Computed values

When intergranular diffusion of Zr along the Σ5 (310)[001] symmetrical tilt boundary in fcc Cu is calculated with RPBE (remark: the same calculation in r2SCAN missed its lab check), the energy of the substitutional Zr above the most stable state of Zr there is 0.00 eV, the energy of the pair of substitutional Zr and a vacancy on Cu sites above the most stable state of Zr there is 0.54 eV and the energy of the Zr interstitial or interstitialcy above the most stable state of Zr there is 0.23 eV.